{"compound": "Zr8O3N", "space_group": "C2/m", "method": "DFT-r2SCAN", "single-crystal elastic constant C11 [GPa]": 311, "single-crystal elastic constant C12 [GPa]": 105, "single-crystal elastic constant C13 [GPa]": 107, "single-crystal elastic constant C22 [GPa]": 318, "single-crystal elastic constant C23 [GPa]": 84.4, "single-crystal elastic constant C33 [GPa]": 320}
{"compound": "Mg2MnAl3S8", "space_group": "R-3m", "method": "DFT-r2SCAN", "number of electrons in occupied 3d states per Mn atom": 5.2, "DOS-weighted average of E − EF over occupied Mn 3d states [eV]": -3.63, "number of electrons in occupied 3p states per Al atom": 1.7, "number of electrons in occupied 3p states per S atom": 4.9, "DOS-weighted average of E − EF over occupied S 3p states [eV]": -3.40}
{"compound": "Pt2Zn3Ge2", "space_group": "P63/mmc", "method": "DFT-r2SCAN", "absorptive part of the interband relative permittivity at 3 eV": 10, "absorptive part of the interband relative permittivity at 5 eV": 8.4}
{"compound": "Cu2NiSnS4", "space_group": "P1", "method": "DFT-r2SCAN", "ρλ product along the least favorable axis [×10⁻¹⁶ Ω m²]": 700}
{"compound": "Sc4CoRu", "space_group": "P4/mmm", "method": "DFT-r2SCAN", "single-crystal elastic constant C11 [GPa]": 193, "single-crystal elastic constant C12 [GPa]": 34.1, "single-crystal elastic constant C13 [GPa]": 46.9, "single-crystal elastic constant C33 [GPa]": 108, "single-crystal elastic constant C44 [GPa]": 44.5, "single-crystal elastic constant C66 [GPa]": 39.1}
{"compound": "BaAl2Se4", "space_group": "Cccm", "method": "r2SCAN+rVV10", "bulk modulus K [GPa]": 33}
{"compound": "Ti3Pd4Zn2", "space_group": "C2/m", "method": "DFT-r2SCAN", "R(450 nm) [%]": 49, "R(550 nm) [%]": 52, "R(633 nm) [%]": 54, "R(650 nm) [%]": 54}
{"compound": "VMoO5", "space_group": "Cm", "measured": "VMoO5 (P4/n): optical gap = 0.9 eV (direct allowed plot, lower of two edges, photoacoustic spectroscopy)", "method": "DFT-HSE06", "calculated direct gap Eg^dir [eV]": 2.46}
{"compound": "C28H10F10", "space_group": "P-1", "method": "r2SCAN+rVV10", "energy separation between the two highest valence bands [eV]": 0.43}
{"compound": "Mn8Ge", "space_group": "Fmmm", "method": "DFT-r2SCAN", "smallest manganese–manganese separation d_min [angstrom]": 2.64, "Mn–Ge nearest-neighbor distance [angstrom]": 2.67}
{"compound": "DyVB4", "space_group": "Pbam", "method": "DFT-r2SCAN", "remark": "metallic, and in good metals electrons carry most of the heat", "K/μ": 1.06, "P-wave velocity VP [km s⁻¹]": 8.31, "transverse sound velocity [km s⁻¹]": 5.37, "average sound velocity [km s⁻¹]": 5.90, "Debye temperature (ΘD) [K]": 816, "minimum lattice thermal conductivity [W/m·K]": 2.3}
{"compound": "SrPd3Cu2", "space_group": "P6/mmm", "method": "DFT-r2SCAN", "absorptive part of the interband relative permittivity at 3 eV": 10, "absorptive part of the interband relative permittivity at 5 eV": 4.7}